Calculated properties

[optB88-vdW//rev-vdW-DF2] CpH adsorbed on Al/Cu-terminated θ-CuAl2(101) (remark: the same calculation in rev-vdW-DF2 missed its lab check): E_ads (negative if bound) = -0.69 eV, ΔE_form (ref. CH4(g) and H2(g)) = 5.29 eV
[DFT (r2SCAN)] a-In-Ga-O (cation ratio In:Ga = 1:2), O atom (bonded to 1 In and 2 Ga; 2.34 Å from the defect) at an O vacancy holding one H (charge -1; as H on metal; the missing O was bonded to 2 In and 1 Ga; nearest metals In at 1.6 Å, Ga at 1.8 Å, In at 2.5 Å, Ga at 3.1 Å and Ga at 3.3 Å) (remark: not checked against measurements; a learned potential made the glass; metals trap two of the electrons, and in HSE06 such forms are almost never as stable as charge +1; without the cell's charged background, about 0.2 eV higher per unit of positive charge; with the core hole its sign may differ): initial-state O 1s core-level binding energy shift relative to the O average in the defect-free film = -0.07 eV, O 1s BE shift (initial state only, same atom, defective minus pristine) = -0.40 eV
[DFT (PBEsol)] amorphous SiO2 slab bearing 4.1 OH per square nanometer of surface, band of the O-H stretch of hydrogen-bonded OH bonded to Si (the higher in wavenumber of 2 such; one mode per cell) at the reacting site after the step O-H* + O-Hf(OH)3* → (O)2Hf(OH)2* + H2O (earlier: HfCl4 binds at O-H and loses Cl as HCl, then H2O replaces the grafted group's Cl with OH, releasing HCl (three times)), A_cell = 1.5 nm² (remark: not checked against measurements; one small patch, and a learned potential made the glass; the product may have lower forms): surface-normal component of the infrared intensity per cell = 9.5 km/mol
[RPBE on r²SCAN geometries] hexagonal tungsten carbide in P-6m2, #187, Fe_W: μ(Fe) = 0 Bohr magnetons
[optB88-vdW on rev-vdW-DF2 geometries] adsorbate-free W(110) surface, ordered monolayer of the amine C6H7N (R-NH2 → RNH2*, R = phenyl) (remark: not checked against measurements; a small difference, which magnifies errors; at one density or more, a ring has leant over, and binds through its carbons): energy change per molecule added on taking the packing density from 3.54 to 4.04 per nm² (negative if energy is released) = -0.2 eV
[DFT (r2SCAN)] a-In-Ga-O (cation ratio In:Ga = 1:1), O atom (bonded to 2 In and 1 Ga at 1.81 to 2.16 Å), quenched, defect-free, sample ID 5 (remark: such values missed their lab check; a learned potential made the glass): ¹⁷O quadrupolar coupling constant C_Q = -4.25 MHz, electric field gradient asymmetry parameter = 0.83
[G0W0@ωB97X-D3(BJ)//ωB97X-D3(BJ)] gaseous nPrCHO, name: butanal: negative of the energy of occupied level 1 relative to vacuum, counted from the highest, degenerate levels grouped = 10.2 eV, negative of the energy of occupied level 2 relative to vacuum, counted from the highest, degenerate levels grouped = 12.4 eV, negative of the energy of occupied level 3 relative to vacuum, counted from the highest, degenerate levels grouped = 12.6 eV, negative of the energy of occupied level 4 relative to vacuum, counted from the highest, degenerate levels grouped = 13.0 eV, negative of the energy of occupied level 5 relative to vacuum, counted from the highest, degenerate levels grouped = 13.3 eV, negative of the energy of occupied level 6 relative to vacuum, counted from the highest, degenerate levels grouped = 14.5 eV
[hybrid DFT (HSE06)] HZO in Pc, #7, C_O–C_O complex, ordered alloy, ground-state structure in each charge state (remark: not checked against measurements): lowest principal value of the force dipole tensor at defect charge q = 0 (positive when it dilates the crystal) = -4.4 eV, intermediate eigenvalue of the elastic dipole tensor in charge state 0 (positive for lattice expansion) = 12.0 eV, P1 in the 0 charge state (elastic dipole principal values ordered P1 ≥ P2 ≥ P3, positive for dilatation of the crystal) = 22.9 eV